Calculated properties

Compound; Symmetry; System; Method; Remark; Result
barium iron niobate (Ba2FeNbO6); P4/mmm, No. 123; ordered, space group P4/mmm, 67% unlike pairs; GGA-PBEsol; -; "unit-cell edge length a 4.046 Å; unit-cell parameter c 8.027 Å; density ρ 6.563 g cm⁻³; mean nearest-neighbour distance 2.161 Å"
NiAs2O6; P-31m, No. 162; -; LDA; -; total magnetic moment per atom 0.22 μ_B/atom
CdK2F2I2; P4/mmm, No. 123; -; SevenNet-l3i5+D3(BJ) (machine-learned potential); without LO-TO splitting; top zone-centre optical mode 279 cm⁻¹
LiMgP; P-62m, No. 189; -; PET-OMat-S (machine-learned potential); -; lowest q = 0 optical phonon frequency ν_opt (minus sign if imaginary) 114.5 cm⁻¹
Pt2VSi2Ge; Fmmm, No. 69; -; GGA-PBE; -; "unit-cell edge length a 5.714 Å; b 5.747 Å; unit-cell parameter c 25.20 Å"
ordered Ga0.5Al1.5O3; Cm, No. 8; -0.8% uniaxial deformation along [001]; PW91; -; "hole effective mass (harmonic mean over directions) 3.930 m0; total energy per atom referenced to zero strain 0.537 meV atom⁻¹; longitudinal stress in uniaxial tension (+) or compression (−) -2.099 GPa"
HfZrTi2N2; P21; -; GGA-PBE; -; calculated band gap Eg 0.00 eV
VBrCl; Cm, No. 8; -; PBE+D3(BJ); -; "shortest Br–neighbor distance in the first coordination shell 2.581 Å; maximum first-shell bond length around bromine 2.593 Å"